## CoNiPt₆ (P4/mmm)
DFT-r2SCAN results
Co-3d N(EF) per eV per Co atom: 0.66
Ni-3d N(EF) per eV per Ni atom: 2.16
Pt-5d N(EF) per eV per Pt atom: 0.96